Computed values

Crystal  Symmetry  Case  Method  Remark  Formation energy [eV]
trigonal Pt5S4Se3Te3  P3m1  neutral interstitial tellurium (Te_i), 45-atom cell, μi = μi(pure element)  PET-OMat-S (machine-learned potential)  doubtful: it includes the strain energy of another functional's geometry  2.40
tetragonal Fe2MnTi3  P4/mmm  neutral manganese on the iron site (MnFe), 24-atom cell, μi = μi(pure element)  PBEsol  -  0.38